rev-vdW-DF2 predicts that SiH3Cl on Ru/Si-terminated CsCl-type RuSi(110) precovered with 14.4 Si atoms per square nanometre (0.97 nm² cell) has a q_Bader(ads) of -0.04 e, an adsorption-induced work function shift Δφ of -0.06 eV and a highest-frequency harmonic mode of the adsorbate of 2189 cm-1.
r2SCAN on HSE06 geometries predicts that the complex formed by C at the O position and Cl at the O position in baddeleyite (ZrO2) (charge 0, spin 1/2, on the O site with 4 Zr at a mean 2.21 Å and the O site with 3 Zr at a mean 2.09 Å, about C1 symmetry, nucleus: O with 4 Zr at 2.14 to 2.36 Å, 2.76 Å from the atom with the most spin) (remark: this charge is never the stable one) has an eQV_zz/h at the ¹⁷O nucleus of -0.93 MHz and a Voronoi spin population of the atom of 0.016 electrons.
r2SCAN+rVV10 gives the band of the Si-O stretch of O bonded to Mo and Si (mixed with the Si-O stretch of OH bonded to Si; 2 modes per cell) at the reacting site after the step O-H* + (O)2MoCl3* → (O)3MoCl2* + HCl (earlier: MoCl5 binds at O-H and loses Cl as HCl, then the grafted group loses Cl as HCl to another O-H) on amorphous SiO2 with 4.1 OH per nm² (1.5 nm² cell) (remark: one small patch, and a learned potential made the glass; the product may have lower forms) a d_avg of the bonds involved in the stretching mode of 1.634 Å, a bond-projected interatomic force constant in Cartesian coordinates of 22.7 eV/Å² and a band composition (share of the assigned motion) of 43 %.
TASK predicts that vacant As site near the boundary between Al2O3 and In0.5Ga0.5As(110) (5.0 Å into the In0.5Ga0.5As from interface 1, the upper (110) face of In0.5Ga0.5As against Al2O3, at a site bonded to 2 Ga + 2 In) (remark: one site in one model; includes a wider rearrangement of the stack; not converged with the cell's size; the same calculation in HSE06 missed its lab check) has an effective U for charge state -1 of 1.12 eV and an effective U for charge state -2 of -0.21 eV.
transition-state theory on rev-vdW-DF2//r2SCAN+rVV10 gives the etch step (*N)SiF3 + Cl(g) → *N• + SiClF3(g) (Cl• breaking the last Si-N back bond, from the Si side; once the site has reacted with 2 HF) on amorphous Si3N4 with 4.3 F and 4.3 NH per nm² (at a site where one Si atom starts bonded to F at 1.57, F at 1.58, F at 1.58, N at 1.67 Å, 1.16 nm² cell) (remark: r2SCAN+rVV10 missed its lab check on barriers; a higher saddle may lie on the way; its edge-sharing tetrahedra may be unusually reactive; one patch of a glass that a learned potential made; one site of one small amorphous model; semilocal DFT tends to lower or remove radicals' barriers; the products lie above the transition state; the surface is metastable, as it has a lower form) a lg(k/s⁻¹) at 25 °C, reactant already adsorbed of -5.8, a lg(k/s⁻¹) at 250 °C, reactant already adsorbed of 2.2 and a lg(k/s⁻¹) at 600 °C, reactant already adsorbed of 6.4.
DD-r2SCAN predicts that the complex formed by Ca at the Ga position and a Ga-site vacancy in alpha-GaN (net spin 1 μB at charge -1 and 2 μB at charge -2, in a metastable form at charge -2) (remark: one charge is never the lowest (negative U); the pair isn't bound at some charges; such values missed their lab check) has a Franck–Condon energy EFC in final charge state -1, from the ground-state geometry of initial charge state -2 of 1.01 eV, a HR factor, q = -1, starting at the q = -2 geometry of 35, a ħω_eff, charge state q = -1, along the -1/-2 configuration coordinate of 26 meV, a ħω_eff, charge state q = -2, along the -1/-2 configuration coordinate of 28 meV and a FWHM at 0 K of the luminescence from hole capture by a centre of charge -2 of 0.43 eV.
DFT-HSE06 predicts that B at the Ge position in α-quartz GeO2 (No. 152) (net spin 2 μB at charge +1 and 1 μB at charge 0, in a metastable form at charge 0) (remark: the same atoms are lower as another defect) has a transition level ε(+1/0) measured from the VBM of 0.65 eV and a transition level ε(+1/0) measured down from the CBM of 4.94 eV.
rev-vdW-DF2//r2SCAN+rVV10 predicts that the etch step (*Ge)2(*GeBr)GeBr + HF(g) → (*Ge)2(*GeBr)GeF + HBr(g) (HF replacing Br) on Ge(100)-(2×1), with one Br on each dimer atom (1.28 nm² cell) (remark: not checked against measurements) has an adsorption energy of the pre-reaction complex (negative if exothermic) of -0.22 eV, an E_rxn (non-interacting products minus non-interacting reactants) of 0.55 eV, an adsorbed product complex energy with respect to the isolated reactants of 0.31 eV and a desorption energy of the gas-phase product of 0.24 eV.